First-principles data

When Co<sub>Hf</sub> in monoclinic HfO<sub>2</sub> (M<sub>tot</sub> = 4 μ_B at q = -1, M<sub>tot</sub> = 3 μ_B at q = -2) is calculated with DFT (r2SCAN) (remark: such values missed their lab check), the Franck–Condon shift d<sub>FC</sub> in charge state -1, from the geometry of charge state -2 is 0.80 eV, the mean number of phonons emitted (Huang–Rhys factor) on relaxing in charge state -1 from the charge -2 geometry is 17, the energy of the effective phonon mode at charge -1, 1D configuration coordinate for the -1/-2 transition is 39 meV, the Franck–Condon shift d<sub>FC</sub> in charge state -2, from the geometry of charge state -1 is 0.86 eV, the mean number of phonons emitted (Huang–Rhys factor) on relaxing in charge state -2 from the charge -1 geometry is 18 and the energy of the effective phonon mode at charge -2, 1D configuration coordinate for the -1/-2 transition is 39 meV.
When Ca<sub>Si</sub> in 4H-SiC (at a cubic (k) Si lattice site, total spin moment 1 μB in the -1 charge state and 0 μB in the -2 charge state) is calculated with HISS (remark: such values missed their lab check), the Franck–Condon shift d<sub>FC</sub> in charge state -1, from the geometry of charge state -2 is 0.51 eV, the mean number of phonons emitted (Huang–Rhys factor) on relaxing in charge state -1 from the charge -2 geometry is 8.9, the energy of the effective phonon mode at charge -1, 1D configuration coordinate for the -1/-2 transition is 51 meV, the Franck–Condon shift d<sub>FC</sub> in charge state -2, from the geometry of charge state -1 is 0.53 eV, the mean number of phonons emitted (Huang–Rhys factor) on relaxing in charge state -2 from the charge -1 geometry is 9.0 and the energy of the effective phonon mode at charge -2, 1D configuration coordinate for the -1/-2 transition is 53 meV.